K₃LaF₆ in C2/m, (010) surface plane, 10.0-Å-thick slab by r²SCAN → E_surf 0.28 J/m2